Computed values

rhombohedral IrNiO3 (space group R-3, rhombohedral); r2SCAN, with independent particles; 193 nm k value of the film 0.93; refractive index n of the film at 193 nm 1.95
tetragonal TcTi3O (space group P4/mmm, tetragonal); r²SCAN; bulk modulus B 202 GPa
trigonal Al6RhCo (space group P31m, trigonal); r²SCAN; ρ 4.64 g/cm3; energy above the lowest-energy combination of other phases 14 meV atom⁻¹; E_coh 4.49 eV/atom; density of states at the Fermi level 0.16 per eV per atom
triclinic VCuCs2Te3S (space group P-1, triclinic); r²SCAN; formation energy from the elements -0.90 eV/atom
La4Si3 (space group I-43d); HSE; cell volume per atom 29.0 Å^3/atom
Ba8Bi7NiO24 (space group R-3); r²SCAN; magnetization M 0.00 μ_B/atom
SrCa3Cd2 (space group P6/mmm); r²SCAN; lowest principal plasma energy 2.91 eV; ratio of the second-largest to the largest principal plasma energy 0.73; solar absorptance αs (flat surface) 28 %; light transmittance τv of a layer of thickness 10 nm under daylight illumination 58 %; plasmonic quality factor −ε1/ε2 at 350 nm 0.34; power reflection coefficient at 350 nm 30 %
monoclinic In11Co4Mn (space group P2/m, monoclinic); r²SCAN; cell volume per atom 20.1 Å^3/atom